We ran r2SCAN on Hf$_{3}$NiRhPdAl$_{3}$ (P$\bar{6}$, hexagonal) and found that its reflectance (450 nm) is 53 %, its reflectance (550 nm) is 55 %, its reflectance (633 nm) is 54 % and its reflectance (650 nm) is 55 %.
When Li2ZrSe2S (Immm) is calculated with r2SCAN, the quadrupole coupling size (S) is 5.35 MHz and the highest NQR line (S) is 2.67 MHz.
When C$_{8}$H$_{12}$ClN$_{3}$O$_{3}$S (P2$_{1}$, monoclinic) is calculated with r²SCAN+rVV10, the volume is 9.5 Å³ per atom.
When PaSnS$_{4}$ (C2/m, monoclinic) is calculated with r²SCAN+rVV10, the calculated band gap with spin-orbit coupling is 0.00 eV.
When Zr3Ru4P4 (Immm) is calculated with r2SCAN, the interband ε2 (0.5 eV) is 52, the interband ε2 (0.75 eV) is 28, the interband ε2 (1 eV) is 25, the interband ε2 (1.25 eV) is 27, the interband ε2 (1.5 eV) is 25 and the interband ε2 (2 eV) is 21.
We ran r2SCAN on Mg$_{4}$Sc$_{3}$S$_{8}$ (C2/m, monoclinic) and found that its absorption of a small sphere in water (400 to 700 nm) is 1.2 μm²/μm³ and its absorption of a small sphere in water (700 to 1350 nm) is 5.0 μm²/μm³.
We ran r²SCAN with spin–orbit coupling on NaYO$_{2}$ (R$\bar{3}$m, rhombohedral) and found that its valence spin splitting is 0.00 meV, its valence spin splitting coefficient α is 0.00 eV Å, its conduction spin splitting is 0.00 meV and its conduction spin splitting coefficient α is 0.00 eV Å.
When C6H22B10Ge2 (P2/c) is calculated with r²SCAN+rVV10, the electron mass (at 2° from c) is 1.7 m_e, the electron mass (along b) is 2.6 m_e and the electron mass (at 2° from the normal to the bc plane) is 8.0 m_e.
We ran r2SCAN on HfAuIn2 (P4/mmm) and found that its states at Fermi level with spin-orbit coupling is 0.39 per eV per atom.
We ran r²SCAN+U on BaCu(CO$_{3}$)$_{2}$ (P$\bar{1}$, triclinic) and found that its field gradient Vzz (Ba) is 5.40 ×10²¹ V/m², its field gradient's asymmetry (Ba) is 0.23, its quadrupole coupling size (Ba) is 30.8 MHz, its highest NQR line (Ba) is 15.5 MHz, its field gradient Vzz (Cu) is -13.0 ×10²¹ V/m² and its field gradient's asymmetry (Cu) is 0.08.
When CdGaSbSe (R3m) is calculated with HSE06, the calculated band gap is 0.97 eV.
We ran r²SCAN with spin–orbit coupling on RbNa2PO4 (I-42m) and found that its valence spin splitting is 0.00 meV and its conduction spin splitting is 0.00 meV.
When K3PuSb2Te6 (C2/m) is calculated with r²SCAN+rVV10, the distance to the next valence band of its spin is 0.00 eV.
We ran r²SCAN+rVV10 on SrPS$_{4}$ (P$\bar{1}$, triclinic) and found that its elastic constant (C11) is 37.0 GPa, its elastic constant (C12) is 18.0 GPa, its elastic constant (C13) is 20.5 GPa, its elastic constant (C22) is 45.0 GPa, its elastic constant (C23) is 16.5 GPa and its elastic constant (C33) is 53.6 GPa.
We ran r2SCAN on Sr2Rh5InSi2 (P4/mbm) and found that its nearest neighbours (Rh–Si) is 2.38 Å, its nearest neighbours (Rh–In) is 2.90 Å and its nearest neighbours (Sr–Si) is 2.94 Å.
We ran r²SCAN+U on CaMg30FeO32 (P4/mmm) and found that its nearest neighbours (Fe–O) is 2.01 Å, its nearest neighbours (Mg–O) is 2.01 Å and its nearest neighbours (Ca–O) is 2.21 Å.